r2SCAN run on molybdenum trioxide (MoO3) (space group No. 161), (10-14) surface finished: surface energy = 0.63 J/m²
r2SCAN run on TlAgZn2Se4 (space group I-42m), (110) surface finished: surface energy = 0.33 J/m²